Calculated properties

| Crystal | Symmetry | Functional | Remark | Average electron effective mass [m₀] |
|---|---|---|---|---|
| YAgTe2 | P212121 | PBEsol | - | 0.57 |
| Sr2Sn4Te5S | C2/m | SOGGA | - | 0.15 |
| BaHN | I4mm | r2SCAN | - | 0.45 |
| SrCaO4 | C2 | PBEsol | - | 1.16 |
| CuBTeSe | Cc | r2SCAN | - | 0.43 |
| Fr2TlInI6 | Fm-3m | r²SCAN+SOC | - | 0.26 |
| Sn2PAs | R3m | r2SCAN | - | 0.41 |
| Li9BiSb2 | Immm | r2SCAN | doubtful | 0.35 |
| Li3AlP2 | Ibam | r2SCAN | - | 0.68 |
| Ga3Al2AsP4 | Imm2 | TASK | doubtful | 0.34 |
| Fr3Cs3H2F4 | C2/m | r2SCAN | - | 0.44 |
| CaSnTe2 | R-3m | HLE17 | - | 0.27 |
| PbSn2ZnS4 | Cm | HSEsol | doubtful | 0.36 |
| CsLiZnTe2 | I-4m2 | r2SCAN | - | 0.22 |
| InGaAl3P5 | Imm2 | r2SCAN | doubtful | 0.34 |
| CsScSSe | R3m | PBEsol | - | 0.58 |